| Compound | Space group | System | expt. | Theory | Remark | Result |
|---|---|---|---|---|---|---|
| Fe2PtAl3 | P4/mmm, No. 123 | uniaxial strain ∥ [100]: +1% | - | r2SCAN+rVV10 | - | magnetic moment 0.08 μB per atom |
| BP | P42/mnm, No. 136 | - | BP (zinc blende, F-43m): band gap = 2.0 eV | B3PW91 | - | calculated energy band gap 1.65 eV |
| α-KrF2 | I4/mmm | - | - | HSE06+D3 | - | lowest optical phonon frequency at Γ (imaginary shown as negative) 118.6 1/cm |
| Ga2AlP2As | I4/mmm, No. 139 | - | - | PBEsol | - | ρ 4.923 g/cm³; mean NN distance 2.530 Å; a-axis lattice constant 3.643 Å; unit cell dimension c 15.42 Å; ⟨d⟩ from the Ga site to its 6 NNs 2.585 Å |
| PuIn2 | Cmmm, No. 65 | +1.5% isotropic strain within the (100) plane | - | optB86b-vdW | not the ground state | magnetic moment 0.00 μB per atom |
| In7PBi4Sb2 | R3m, No. 160 | - | - | GAM | doubtful: it includes the strain energy of another functional's geometry | formation enthalpy 0.12 eV/atom |
| ordered SrMg0.5Cd1.5 | Cm, No. 8 | at the lattice parameters of Sr2MgAl3 | - | r2SCAN | - | elastic Debye temperature θ_D 182.5 K |
| Y6IrS12 | R-3, No. 148 | - | - | PBEsol | - | density of electronic states g(E) within roughly 0.4 eV on either side of the Fermi level 0.711 states/eV per atom; spin polarization near the Fermi level -5.84 % |
| SbAsSe | P4/nmm, No. 129 | - | - | r2SCAN | - | formation enthalpy 0.11 eV/atom |
| CdMnTe2 | Cm | +2% biaxial strain in the (001) plane | - | SevenNet-0 (machine-learned potential) | - | V/N 34.8 A^3/atom |
| AcCd2BiO6 | R3, No. 146 | -1.2% isotropic strain within the (0001) plane | - | r2SCAN | - | strain energy E_s 3.105 meV/atom; half-trace of the in-plane stress tensor (compression negative) -2.586 GPa |
| VMoSe4 | Cm | - | - | r2SCAN+D3(BJ) | - | V/N 19.9 A^3/atom |